Computed values

formula & symmetry & case & theory & remark & effective mass of electrons [m0] \\
\hline
MgZn3SeTe3 & R3m & - & DFT-LDA & - & 0.10 \\
CaISeTl & R3m, no. 160 & - & LDA (VWN) & - & 1.32 \\
HgZn4Te5 & P3m1 & - & DFT-LDA & - & 0.06 \\
RbMgBi intermetallic & P4/nmm, no. 129 & - & mBEEF & - & 0.09 \\
bismuth silver gallium sulfide (BiAg2GaS4) & I-4, no. 82 & - & r2SCAN+D3(BJ)-ATM & doubtful & 0.71 \\
Zn2AsBr & I-42d & - & TASK & - & 0.19 \\
ordered K0.75Rb0.25F & Cmmm, no. 65 & - & r²SCAN & - & 0.53 \\
lutetium indium nitride (LuInN2) & I41/amd, no. 141 & - & r²SCAN & - & 0.16 \\
GaBP2 & R3m & - & r2SCAN+D4 & - & 0.31 \\
CuGa2LiS3Se & P1, no. 1 & - & r2SCAN+rVV10 & - & 0.22 \\
B1 barium telluride & - & at 2 GPa & GGA-PBEsol & - & 0.32 \\
CaO6Pb2Te & C2/m, no. 12 & - & mBJ & - & 0.47 \\
Ag2GeHgS2Te2 & C2, no. 5 & - & r²SCAN & doubtful: the gap is so narrow that the bands may be inverted & 0.07 \\
ordered Ga0.5Al1.5BAs3 & P3m1, no. 156 & - & r²SCAN & - & 0.24 \\
CsNa2InCl6 & R3 & - & HSE & - & 0.70 \\
barium tin sulfide (BaSn2S3) & P-3m1, no. 164 & - & r²SCAN & - & 0.26 \\
ordered Mg0.2Zn0.8Se0.8Te0.2 & Imm2, no. 44 & - & rVV10 & - & 0.09 \\
AgRhS2 & P3m1 & - & SOGGA & - & 0.30 \\
CaHgAsCl & R-3m & - & HSE06+D3(BJ) & - & 0.11 \\
strontium calcium bismuth bromide (SrCaBiBr) & R3m, no. 160 & - & r²SCAN & - & 0.22 \\
calcium vanadium oxide (Ca2VO3) & Immm, no. 71 & - & r2SCAN+D3(BJ) & doubtful & 1.51 \\
HfAuGa & F-43m & - & MS2 & - & 0.36 \\
ZnC4H4Se3S & P1 & - & GGA-PBEsol & doubtful: two programs disagree under PBEsol & 1.39 \\
ordered InGaTe0.5S2.5 & Cm, no. 8 & - & BEEF-vdW & - & 0.21 \\